Calculated properties

Within harmonic transition-state theory on r2SCAN+rVV10//rev-vdW-DF2, the reaction MoOCl4* → MoOCl3* + Cl* on Si-terminated Mo3Si(110) precovered with 5.2 I per nm² (1.35 nm² cell) (remark: the same calculation in rev-vdW-DF2 missed its lab check on clean surfaces' barriers; only an estimate, as no saddle converged; may be too fast, as any rise to the separated fragments isn't counted) is found to have a log10 k_fwd (s⁻¹) at 200 °C of 7.4, a log10 k_fwd (s⁻¹) at 300 °C of 8.3 and a log10 k_fwd (s⁻¹) at 400 °C of 8.9.
Within PBEsol ΔSCF on r2SCAN+rVV10 geometries, a C atom (in C6H16HfN2; bonded to 3 H and C; C-C 1.53 Å) of the adsorbed product of the step O-H* + O-Hf(NEtMe)3* → (O)2Hf(NEtMe)2* + HNEtMe (earlier: Hf(NEtMe)4 binds at O-H and loses NEtMe as HNEtMe) on ZrO₂(001) (monoclinic, hydroxylated, bridging OH at 7.5 nm⁻²) (at a coverage of 0.93/nm²) (remark: not checked against measurements; the product may have lower forms) is found to have a shift in C 1s binding energy from that of C bonded to 3 H and another C in tetrakis(ethylmethylamino)hafnium vapour of -0.74 eV.